crystal	space group	measured	functional	remark	calculated bandgap energy [eV]
ordered BeGe0.5Si0.5P2	I-4	-	r²SCAN	-	1.09
NaFeO2	P4_12_12	-	HSE06	-	4.50
Th5C4	R-3m	-	r²SCAN	-	0.00
Y3Sb2S	P-3m1	-	r²SCAN	-	0.00
AgMn6As7O24	P2_1/m	-	r2SCAN+U	-	2.05
tilasite (CaMg(AsO4)F)	-	-	HSE06	-	6.37
ceria (CeO2)	-	band gap = 3.2 eV (cubic)	DD-r2SCANH with spin-orbit coupling	-	3.44
In2BiSe	P-3m1	-	HSE06	without spin-orbit coupling	0.00
CIF3	Cmce	-	HSE06	-	4.60
IrS2	Pnma	optical gap = 0.9 eV (298 K)	HSE06	-	1.13
AgZn2InTe4	I-42m	-	HSE06	-	1.46
Sr3Al2O6	R-3c	Sr3Al2O6 (Pa-3): band gap = 6.3 eV	HSE06	-	5.07
ordered RbNa2SbSe3.875S0.125	Cm	-	HSEsol	-	2.57
WRh31	Pm-3m	-	r²SCAN	-	0.00
RbHfF5	Cmce	-	HSE06	-	9.13
RbK2ScV2O8	P-3m1	-	r²SCAN	-	3.53
ZrS3	P21/m	optical gap = 2.17 eV (monoclinic, single crystal, optical transmission)	r2SCAN+rVV10	-	1.44
KDySe2	R-3m	-	HSE06	4f levels left out	2.70
chalcopyrite ZnSiP2	I-42d	band gap = 2.14 eV (124 K, pseudodirect or indirect, weak, E perpendicular to c, possibly defect-related, absorption)	HSE06+D3	-	1.91
ordered ZnSnSb1.5As0.5	C2	-	r²SCAN	-	0.07
K2ZnBr4	P21/m	-	r2SCAN+rVV10	-	4.27
Cu2BeSiSe4	I-4	-	DD-r2SCANH with spin-orbit coupling	-	2.41
LiNiNbO4	P4322	-	HSE06	-	4.69
Ca7SbSi8Te8O48	P1	-	r2SCANh	-	1.53